DFT results

BN (boron nitride) (#216), (110) slab, 9.0 Å film | PBEsol | valence band maximum below the vacuum level 6.7 eV
LaSO (110) surface (#64), 10.7 Å film | PBEsol | valence band maximum below the vacuum level 3.5 eV